When monoclinic Al2Ga3ScN6 (Cm, No. 8) is calculated with PBEsol, the energy of formation is -1.05 eV per atom.

When hexagonal Cd2Th (P6/mmm, No. 191) is calculated with PET-MAD-S 1.6 (machine-learned potential), the energy of formation is -0.27 eV per atom.

We ran PBE+D3 on thortveitite-type Cd2As2O7 (remark: doubtful: it includes the strain energy of another functional's geometry) and found that its energy of formation is -1.21 eV per atom.

We ran PBE on Ga3NAs2 (Cm) and found that its energy of formation is -0.16 eV per atom.

When Ti3Al8 (C2/m) is calculated with PBE, the energy of formation is -0.35 eV per atom.

When Si2CGe (P-4m2) is calculated with PBEsol, the energy of formation is 0.26 eV per atom.

We ran PBE on LiCuIn4 (I422) and found that its energy of formation is -0.08 eV per atom.

When trigonal AlGa2AsSb2 (P3m1, No. 156) is calculated with vdW-DF-cx (remark: doubtful: it includes the strain energy of another functional's geometry), the energy of formation is -0.14 eV per atom.